| Formula | Case | Method | Remark | Energy relative to the bulk β (C2/m) phase and free H2O at 0 K [meV per cation] |
|---|---|---|---|---|
| unsupported slab model of β-Ga2O3(-201) built from 6 cation layers of the C2/m crystal | 12.2 × 3.0 × 5.8 Å cell setting, 2×1 lateral supercell, uptake of 6 H2O per 45 Å² of each surface | PBEsol on r2SCAN+rVV10 geometries | not checked against measurements | -295.6 |